Calculated properties

GGA-PBE gives LiInS2 in Pna21 (shear strain of +2.25% between the [100] and [010] directions) an E_strain of 0.633 meV atom⁻¹ and a shearing stress (τ) of 0.386 GPa. PET-MAD-S 1.6 (machine-learned potential) gives Ni2Ge in Pnma ((100) in-plane biaxial strain of -0.5%) an E_strain of 0.458 meV atom⁻¹ and a direction-averaged in-plane stress σip (positive for tension) of -1.205 GPa. GGA-PBE gives ordered In0.5Ga0.5As in Cm (-2.4% uniaxial strain parallel to [100]) an E_strain of 3.995 meV atom⁻¹ and an axial stress under uniaxial loading (tensile positive) of -1.956 GPa. LDA gives ordered WSe0.5Te1.5 in P3m1 (-1.2% uniaxial strain parallel to [11-20]) an E_strain of 1.664 meV atom⁻¹ and an axial stress under uniaxial loading (tensile positive) of -1.991 GPa.